Compound	Case	Method	Remark	Bader charge of F (with the core hole, counting its charge) [e]	Adsorbate's gain of Bader electrons with the core hole (which overstates the charge transfer)
(111)-oriented TiN with O on every N site of the next growth layer and H attached to one of every three such O atoms	F atom (in F4S, which has no bond to the surface; bonded to S; accepting an H bond from O; one of 2 alike) of reacted SF6 (split into F4S (with no bond to the surface) and 2 × F (on Ti)), surface concentration Γ = 1.08 nm⁻²	r2SCAN on r2SCAN+rVV10 geometries	an idealized termination; other products may be lower; a charge-transfer final state, so the main line may lie higher	0.02	0.58